Calculated properties

Q: What does a mean-field microkinetic model on RPBE//rev-vdW-DF2 (worse than guessing on published processes) give for the Al3Ti film grown by thermal ALD from sequential TiCl4 and AlH(CH3)2 exposures, in that order, on Al-terminated Al3Ti(110) (doses: 10 Pa for 2 s then 100 Pa for 10 s, with 5 s purges) (remark: this model missed its lab check; saturation is unsure, as dense layers rebuild the surface; the cycles deposit an excess of the co-reactant's metal; the co-reactant alone keeps depositing its own metal)?
A: The net Al growth per cycle (100 °C) is 530 atoms/nm² and the net Ti growth per cycle (100 °C) is 0.15 atoms/nm².

Task: estimate the a mean-field microkinetic model on optB88-vdW//rev-vdW-DF2 (worse than guessing on published processes) result for thermally activated atomic layer deposition of TiAl on (110)-oriented, aluminum-terminated gamma TiAl via a TiCl4–AlH(CH3)2 pulse sequence (doses: 10 Pa for 2 s then 100 Pa for 10 s, with 5 s purges) (remark: this model missed its lab check; some by-products' volatility is assumed; saturation is unsure, as dense layers rebuild the surface; self-limited growth, with solid TiC favoured).
Answer: net Al growth per cycle (200 °C) 2.8 atoms/nm² and net Ti growth per cycle (200 °C) 2.6 atoms/nm²

Q: What does a mean-field microkinetic model on optB88-vdW//rev-vdW-DF2 (worse than guessing on published processes) give for NiAl film growth from [Ni(acac)2]–AlCl3–H2 thermal ALD cycles on NiAl(110) terminated by both aluminum and nickel (doses: 10 Pa for 2 s then 100 Pa for 10 s then 100 Pa for 10 s, with 5 s purges, acac: acetylacetonate) (remark: this model missed its lab check; the model has no sink for the precursor's carbon, so any that stays limits growth; saturation is unsure, as dense layers rebuild the surface; no growth of NiAl, with solid Al2O3 favoured; that may be false, as this functional puts deposition too far uphill)?
A: The net Al growth per cycle (100 °C) is 0.00 atoms/nm², the net Ni growth per cycle (100 °C) is 0.00 atoms/nm², the net Al growth per cycle (400 °C) is 0.00 atoms/nm² and the net Ni growth per cycle (400 °C) is 0.00 atoms/nm².

Q: What does a mean-field microkinetic model on r2SCAN+rVV10//rev-vdW-DF2 (worse than guessing on published processes) give for the RuAl film grown by thermal ALD from sequential Ru(CO)5 and Al(C2H5)3 exposures, in that order, on Al-terminated RuAl(100) (doses: 10 Pa for 2 s then 100 Pa for 10 s, with 5 s purges) (remark: this model missed its lab check; growth from the precursor alone may be false; the model has no sink for the precursor's carbon, so any that stays limits growth; no growth of RuAl, with solid Al2O3 favoured; that may be false, as this functional puts deposition too far uphill; the co-reactant alone keeps depositing its own metal)?
A: The net Al growth per cycle (300 °C) is 0.00 atoms/nm², the net Ru growth per cycle (300 °C) is 0.00 atoms/nm², the net Al growth per cycle (400 °C) is 0.31 atoms/nm² and the net Ru growth per cycle (400 °C) is 0.0051 atoms/nm².

Task: estimate the a mean-field microkinetic model on optB88-vdW//rev-vdW-DF2 (worse than guessing on published processes) result for CoAl film growth from [Co(acac)3]–Al(CH3)2Cl–H2 thermal ALD cycles on CoAl(110) terminated by both aluminum and cobalt (doses: 10 Pa for 2 s then 100 Pa for 10 s then 100 Pa for 10 s, with 5 s purges, acac: acetylacetonate) (remark: this model missed its lab check; the model has no sink for the precursor's carbon, so any that stays limits growth; no growth of CoAl, with solid Al2O3 favoured; that may be false, as this functional puts deposition too far uphill; not yet steady).
Answer: net Al growth per cycle (100 °C) 0.00 atoms/nm², net Co growth per cycle (100 °C) 0.00 atoms/nm², net Al growth per cycle (300 °C) 0.015 atoms/nm² and net Co growth per cycle (300 °C) 0.014 atoms/nm²

Q: What does a mean-field microkinetic model on rev-vdW-DF2 (worse than guessing on published processes) give for thermal ALD of IrAl on Al/Ir-terminated IrAl(110) from IrCp(CO)2, then Al(N(CH3)2)3, then H2 (doses: 10 Pa for 2 s then 100 Pa for 10 s then 100 Pa for 10 s, with 5 s purges) (remark: this model missed its lab check; the model has no sink for the precursor's carbon, so any that stays limits growth; self-limited growth)?
A: The net Al growth per cycle (300 °C) is 2.4 atoms/nm² and the net Ir growth per cycle (300 °C) is 2.8 atoms/nm².